{"formula": "amorphous In-Ga-Zn oxide (In:Ga:Zn = 1:1:2)", "case": "O atom (bonded to 3 In and 1 Zn; 3.81 Å from the defect) at an O vacancy (charge 0; the missing O was bonded to 1 In, 1 Ga and 1 Zn; nearest metals Ga at 1.4 Å, In at 1.8 Å, Zn at 2.4 Å, Zn at 3.2 Å and Zn at 3.3 Å)", "xc": "HSE06 on r2SCAN geometries", "remark": "such values missed their lab check; a learned potential made the glass", "¹⁷O quadrupole coupling C_Q (eQV_zz/h) [MHz]": 2.80}
{"formula": "CH₃NH(ads) → CH₃(ads) + NH(ads) on Mo₅Si₃(110) with Si termination", "xc": "r2SCAN+rVV10//rev-vdW-DF2", "remark": "not checked against measurements", "reaction energy for separately adsorbed reactants and products [eV]": -0.49}
{"formula": "Cl/Si₀.₅Ge₀.₅(100)-(2×1) at a coverage of 1 Cl per dimer atom", "case": "recoil ejection of Cl from the surface, Cl atom 0.11 Å below the topmost atom, with 1 Cl-Si bond to the surface, recoil along the outward surface normal, 1.22 nm² cell, 0 K", "xc": "DFT (r2SCAN)", "remark": "not checked against measurements", "energy required to fully detach neutral Cl without re-optimisation of any atomic positions [eV]": 4.08}
{"formula": "aqueous oxidation of the Si-B bond of Si(OH)3-BH3⁻ (a cluster model of boron-doped silicon) by H2O2", "case": "3 extra explicit waters, c(etchant) = 1 mol/L, oxidation in one step", "xc": "ωB97M-V/C-PCM//B3LYP-D4", "remark": "this method missed its lab check; the change with temperature is unreliable; B3LYP-D4 and ωB97M-V disagree, so the saddle may be misplaced; probably too high, as this functional overestimates saddles with a long O-O bond", "log10 k (Eyring, per bond, k in s⁻¹, 80 °C, 1 M etchant)": -8.6}
{"formula": "clean W(110)", "case": "surface W atom (bonded to 10 W, and to Br of the adsorbate; level with the adsorbate-free surface's top heavy atom; one of 6 alike) beside intact adsorbed HfBr4, adsorption density 0.88 nm⁻²", "xc": "r2SCAN on r2SCAN+rVV10 geometries", "remark": "at best metastable, as a reacted form is lower", "W Bader charge (ground state) [e]": 0.10, "final-state partial charge on W from Bader analysis, including the charge of the core hole [e]": -0.47, "initial-state ΔBE(W 4f7/2) range across like atoms (max − min) [eV]": 0.13}
{"formula": "low-density a-InGaZnO₄ (ρ = 5.24 g/cm³)", "case": "Zn atom (bonded to 4 O; 3.46 Å from the defect) at an O vacancy (charge +2; the missing O was bonded to 1 In and 2 Ga; nearest metals Ga at 1.9 Å, Ga at 2.0 Å, In at 2.6 Å, In at 3.0 Å and Zn at 3.5 Å)", "xc": "LAK on r2SCAN geometries", "remark": "such values missed their lab check; a learned potential made the glass", "electric quadrupole interaction constant C_Q(⁶⁷Zn) [MHz]": -42.2}
{"formula": "gaseous Mo(NtBu)2F2", "xc": "PBE0-D3(BJ)", "permanent electric dipole moment [D]": 3.92, "energy of the highest-lying occupied molecular orbital [eV]": -7.20, "calculated ΔE_HOMO-LUMO [eV]": 5.70, "ZPE [kJ mol⁻¹]": 677.7, "standard-state entropy at 298 K [J/(mol K)]": 545, "harmonic wavenumber of the strongest infrared band [cm⁻¹]": 1273}
{"formula": "O-covered Mo(110) (0.50 ML, threefold sites, 2×1)", "case": "C atom (in C5MoO5; bonded to O and Mo, and to Mo of the surface) of reacted Mo(CO)6 (split into C5MoO5 (on Mo and O) and CO (on Mo)), adsorption density 0.89 nm⁻²", "xc": "PBEsol ΔSCF on r2SCAN+rVV10 geometries", "remark": "its lab check passed, but had no case like this; other products may be lower", "BE(C 1s) relative to the Fermi edge with single-line experimental calibration [eV]": 285.75}